First-principles data

PBEsol gives Sr4MgZn3Ge4 (Imm2) a density of states within about 0.4 eV of the Fermi level of 0.247 states/eV per atom.